Computed values

r2SCAN+rVV10 run on slab model of the monoclinic Hf₀.₅Zr₀.₅O₂ (001) surface (P21/c, free-standing, 6 cation layers), 3 H₂O adsorbed on each side of the slab per 27 Å² cell, alternating Hf and Zr cation planes (remark: not checked against measurements) finished: diagonal component of the surface stress tensor along the 5.11 Å cell edge (tension positive) = -1.11 N/m, magnitude of the surface stress fxy (x along the 5.11 Å cell edge) = 0.71 N/m